Simulation summary

| Formula | Symmetry | measured | Theory | Result |
|---|---|---|---|---|
| monoclinic RbK2HgF6 | P21/c, monoclinic | - | DFT-r2SCAN | hole effective mass along [010] 35 m0 |
| TlMnAlF6 | Imma | - | r²SCAN+U | hole effective mass along [010] 45 m0 |
| Mg2TiO4 | Pbam | - | DFT-r2SCAN | hole effective mass along [010] 0.58 m0; c-axis hole mass mh,c 1.9 m0; hole mass along the a-axis 2.1 m0 |
| MgV2O4 | P1 | - | r²SCAN+U | hole effective mass mh* at 16° from [100] 4.5 m0; hole effective mass at 27° from [01−1] 6.7 m0; hole effective mass at 24° from [011] 21 m0 |
| monoclinic Sr2Cu(PO4)2 | C2/m, monoclinic | - | DFT-r2SCAN | hole effective mass mh* at 5° from [100] 5.2 m0; hole effective mass along [010] 11 m0; hole effective mass at 5° from the normal to the ab plane 30 m0 |
| rhombohedral HgCd4Te5 | R3m, rhombohedral | - | r²SCAN+rVV10 | hole effective mass in the ab plane 0.54 m0; c-axis hole mass mh,c 4.0 m0 |
| tetragonal Ge | P42/mnm, tetragonal | Ge (Fd-3m): hole mass 0.28 m_e (298 K); Ge (phase not stated): hole mass 0.34 m_e (20 to 300 K, average hole mass from electrical measurements) | DFT-r2SCAN | hole effective mass in the ab plane 0.59 m0; c-axis hole mass mh,c 0.41 m0 |
| triclinic C11H17NO3S | P-1, triclinic | - | r²SCAN+rVV10 | hole effective mass at 9° from [111] 5.0 m0; hole effective mass at 26° from [110] 20 m0; hole effective mass at 13° from [1−10] 41 m0 |
| tetragonal KNa2Mg2H7 | I4/mmm, tetragonal | - | r²SCAN+rVV10 | hole effective mass in the ab plane 1.4 m0; c-axis hole mass mh,c 0.89 m0 |
| monoclinic Li2Ag3OsO6 | C2/m, monoclinic | - | DFT-r2SCAN | hole eff. mass (8° from c) 0.53 m0; hole effective mass at 8° from the a* axis 7.3 m0; hole effective mass along [010] 13 m0 |
| Li8Ta2O9 | P-1 | - | DFT-r2SCAN | hole effective mass mh* at 2° from [100] 6.8 m0; effective mass of holes at 2° to the ac-plane normal 8.9 m0; hole effective mass at 3° from the normal to the ab plane 32 m0 |
| trigonal KSrLaCl6 | P-31c, trigonal | - | r²SCAN+rVV10 | hole effective mass in the ab plane 14 m0; c-axis hole mass mh,c 2.4 m0 |
| Cs3CdH5 | I4/mcm | - | DFT-r2SCAN | hole effective mass in the ab plane 0.97 m0; c-axis hole mass mh,c 0.85 m0 |
| Ag(NO3)2 | P21/c | - | r²SCAN+rVV10 | hole eff. mass (3° from c) 2.0 m0; hole effective mass along [010] 2.8 m0; hole effective mass at 3° from the a* axis 15 m0 |
| monoclinic AgGeNbO5 | C2/c, monoclinic | - | DFT-r2SCAN | hole effective mass at 18° from the a* axis 3.8 m0; hole effective mass along [010] 6.0 m0; hole eff. mass (18° from c) 7.2 m0 |
| hexagonal K4NaCuAs2 | P63/mmc, hexagonal | - | r²SCAN+rVV10 | hole effective mass in the ab plane 2.3 m0; c-axis hole mass mh,c 14 m0 |